According to RPBE, Ru (Fm-3m) (under a constant hydrostatic pressure of 4 GPa, in tension along [100], other stresses relaxed, stress and strain counted from the hydrostatic state) (remark: not checked against measurements; in r2SCAN an instability sets in before the peak) has an ideal tensile strength (ITS, first local maximum in true stress) of 46.7 GPa and an engineering strain at the peak of the tensile stress–strain curve of 22.5 %. At the PBEsol level, CoAl (Pm-3m) (under a constant hydrostatic tension of 2 GPa, in tension along [111], other stresses relaxed, stress and strain counted from the hydrostatic state) (remark: not checked against measurements) shows an ideal tensile strength (ITS, first local maximum in true stress) of 28.3 GPa and an engineering strain at the peak of the tensile stress–strain curve of 25 %. According to RPBE, the Σ3 [1-10] symmetric tilt boundary on (112) planes in NiAl with the CsCl structure (mode I loading normal to the GB, 0 K, lateral lattice clamped, bicrystal with 44 sites, narrowest span 4.0 Å, interboundary distance 13 Å, 450 eV cutoff) (remark: not checked against measurements; usually a few % past an instability) has an ideal tensile strength (maximum normal stress) of 20.3 GPa. At the PBEsol level, the Σ9 (221) symmetric tilt boundary about [1-10] in fcc Al, with Hg on an Al site (coverage of 1 Hg per 0.48 nm² of grain boundary, strained in tension perpendicular to the boundary at 0 K without Poisson contraction, 80-site bicrystal supercell with a smallest lateral dimension of 5.6 Å and boundaries separated by 14 Å) (remark: not checked against measurements; usually a few % past an instability) shows an ideal tensile strength (maximum normal stress) of 8.6 GPa.